compound	space group	case	method	remark	result	expt.
LiAu₂Sn	Fm3̄m, #225	-	r2SCAN	-	energy of formation -0.35 eV/atom	-
Sr2MgSbAs	Cmc21	-	r2SCAN+rVV10	-	mean electron mass 0.34 m_e	-
MgPtNiAl	F4̄3m, #216	-	HSE06	-	energy of formation -0.79 eV/atom	-
Sr₂ScNbO₆	R3̄, #148	constrained to the Sr₂ScBiO₆ lattice	HSE06	without LO-TO splitting	top optical phonon 787 cm-1	-
ordered In₀.₂₅Al₀.₇₅As	P3m1, #156	constrained to the InAl₃P₄ lattice	DSH	-	theoretical band gap 1.91 eV	-
Ru₂Ni₃Ag	P4/mmm, #123	-	r2SCAN-L	-	volume 12.9 Å³/atom	-
AgCu₆Si	P6̄m2, #187	-	AM05	-	theoretical band gap 0.00 eV	-
CaIn2Ge2	P-3m1	-	optB88-vdW	-	volume 25.5 Å³/atom	-
CaPdO₃	C2/m, #12	-	r2SCAN+D3(BJ)-ATM	-	energy of formation -1.57 eV/atom	-
ZrOsIrAl	F4̄3m, #216	-	PBEsol	-	theoretical smallest direct gap 0.416 eV	-
CuGe₂P₃	Imm2, #44	constrained to the CuSi₂P₃ lattice	HSE06	doubtful	theoretical band gap 0.49 eV	unstrained CuGe2P3 (phase not stated): band gap = 0.9 eV (298 K)
Ni₆GaAs	P4/mmm, #123	-	PBEsol	-	theoretical band gap 0.00 eV	-